Calculated properties

Compound  Space group  Case  Method  Result
ordered ZnSe0.5Te0.5  -  atomically thin sheet  r²SCAN+rVV10  vacuum work function 4.74 eV
ordered Ga0.6Al0.4As  R3m  -  DFT (LDA)  directional harmonic mean hole mass ⟨1/mh*⟩⁻¹ 0.133 m_e
Cu2GeO2  C2/c  -  DFT (PBEsol)  mean bond length between the Cu site and its 2 nearest neighbours 1.869 Å
titanium orthosilicate  F-43m  started as I-4  GW (G0W0@LDA)  calculated Eg^dir 7.509 eV